First-principles data

With r²SCAN, we obtain for Lu as a dilute alloying solute in Co1 Ga2 (P4/mmm) a solution enthalpy ΔH_sol of lutetium of -0.30 eV, a dissolution energy of lutetium at saturation of 1.45 eV and a relaxation volume of the Lu solute of 1.4 Å3.